{"compound": "tetragonal (P42/nmc) phase of HfO2 doped with Ca on 6.25% of cation sites, with 3.12% of the O sites vacant for charge compensation", "system": "Hf30Ca2O62 SQS supercell, one configuration, matched to the polar phase's (111) plane at -2% biaxial strain, own lowest-energy orientation", "method": "PBEsol", "remark": "not checked against measurements; the tetragonal cell is distorted, and is tetragonal only on average", "shortest edge of the pseudocubic cell [Å]": 5.064, "middle edge of the pseudocubic cell [Å]": 5.094, "longest edge of the pseudocubic cell [Å]": 5.117}
{"compound": "tetragonal HfO2 (P42/nmc)", "system": "in-plane lattice fixed to the polar phase's (001) plane at 0% biaxial strain, most stable orientation of this phase", "method": "PBEsol", "remark": "not checked against measurements", "shortest edge of the pseudocubic cell [Å]": 5.018, "middle edge of the pseudocubic cell [Å]": 5.044, "longest edge of the pseudocubic cell [Å]": 5.228}
{"compound": "beryllium-doped ZrO2, antipolar orthorhombic phase (Pbca), 9.38% of cation sites doped, 4.69% of oxygen sites vacant as compensation", "system": "relaxed lattice parameters and positions (zero stress), one Zr29Be3O61 SQS, no configurational averaging", "method": "r²SCAN", "remark": "not checked against measurements", "shortest edge of the pseudocubic cell [Å]": 5.078, "middle edge of the pseudocubic cell [Å]": 5.101, "longest edge of the pseudocubic cell [Å]": 5.228}
{"compound": "tetragonal P42/nmc phase of HfO2 with 6.25% of its cations replaced by Y, one adjacent cation plane after another along the c axis of the polar phase, and 1.56% of its O atoms removed for charge neutrality", "system": "relaxed lattice, Hf30Y2O63 simulation cell", "method": "r²SCAN", "remark": "not checked against measurements; the tetragonal cell is distorted, and is tetragonal only on average", "shortest edge of the pseudocubic cell [Å]": 5.082, "middle edge of the pseudocubic cell [Å]": 5.098, "longest edge of the pseudocubic cell [Å]": 5.181}
{"compound": "monoclinic ZrO2, space group P21/c, doped with lanthanum (6.25% of cation sites) and containing 1.56% compensating oxygen vacancies", "system": "Zr30La2O63 SQS supercell, one configuration, matched to the polar phase's (111) plane at -3% biaxial strain, own lowest-energy orientation", "method": "PBEsol", "remark": "not checked against measurements", "shortest edge of the pseudocubic cell [Å]": 5.108, "middle edge of the pseudocubic cell [Å]": 5.157, "longest edge of the pseudocubic cell [Å]": 5.315}
{"compound": "gallium-doped ZrO2, antipolar orthorhombic phase (Pbca), 6.25% of cation sites doped, 1.56% of oxygen sites vacant as compensation", "system": "relaxed lattice parameters and positions (zero stress), one Zr30Ga2O63 SQS, no configurational averaging", "method": "r2SCAN+rVV10", "remark": "not checked against measurements", "shortest edge of the pseudocubic cell [Å]": 5.024, "middle edge of the pseudocubic cell [Å]": 5.083, "longest edge of the pseudocubic cell [Å]": 5.238}
{"compound": "tetragonal polymorph of ZrO2 (P42/nmc) with 6.25% of its cation sites taken by Si and 6.25% by Ti", "system": "relaxed lattice parameters and positions (zero stress), one Zr28Si2Ti2O64 SQS, no configurational averaging", "method": "PBEsol", "remark": "not checked against measurements; the tetragonal cell is distorted, and is tetragonal only on average", "shortest edge of the pseudocubic cell [Å]": 5.024, "middle edge of the pseudocubic cell [Å]": 5.040, "longest edge of the pseudocubic cell [Å]": 5.212}
{"compound": "antipolar orthorhombic (Pbca) ZrO2 with Y on 12.5% of the cation sites and compensating vacancies on 3.12% of the O sites, with the dopants filling adjacent cation planes in turn, normal to the polar phase's a axis", "system": "relaxed lattice, Zr28Y4O62 simulation cell", "method": "r2SCAN+rVV10", "shortest edge of the pseudocubic cell [Å]": 5.094, "middle edge of the pseudocubic cell [Å]": 5.128, "longest edge of the pseudocubic cell [Å]": 5.264}
{"compound": "antipolar orthorhombic (Pbca) ZrO2 with Ge on 6.25% of the cation sites and uncompensated vacancies on 3.12% of the O sites", "system": "stress-free, one quasi-random Zr30Ge2O62 cell", "method": "PBEsol", "remark": "not checked against measurements", "shortest edge of the pseudocubic cell [Å]": 5.013, "middle edge of the pseudocubic cell [Å]": 5.096, "longest edge of the pseudocubic cell [Å]": 5.257}
{"compound": "polar orthorhombic (Pca21) ZrO2 with Ca on 3.12% of the cation sites and compensating vacancies on 1.56% of the O sites", "system": "Zr31CaO63 SQS supercell, one configuration, matched to the polar phase's (111) plane at +2% biaxial strain, own lowest-energy orientation", "method": "PBEsol", "remark": "not checked against measurements", "shortest edge of the pseudocubic cell [Å]": 5.097, "middle edge of the pseudocubic cell [Å]": 5.119, "longest edge of the pseudocubic cell [Å]": 5.302}
{"compound": "tetragonal HfO2 in P42/nmc with non-compensating O vacancies at 1.56% of the O sites", "system": "lattice-matched to the (111) plane of the polar phase at +2% biaxial strain, in its own lowest-energy orientation, Hf32O63 supercell", "method": "r2SCAN+rVV10", "remark": "not checked against measurements; the tetragonal cell is distorted, and is tetragonal only on average", "shortest edge of the pseudocubic cell [Å]": 5.072, "middle edge of the pseudocubic cell [Å]": 5.078, "longest edge of the pseudocubic cell [Å]": 5.202}
{"compound": "monoclinic HfO2 (P21/c) alloyed with Ce at 12.5% of the metal sites", "system": "Hf28Ce4O64 SQS supercell, one configuration, matched to the polar phase's (111) plane at +2% biaxial strain, own lowest-energy orientation", "method": "PBEsol", "remark": "not checked against measurements", "shortest edge of the pseudocubic cell [Å]": 4.996, "middle edge of the pseudocubic cell [Å]": 5.137, "longest edge of the pseudocubic cell [Å]": 5.344}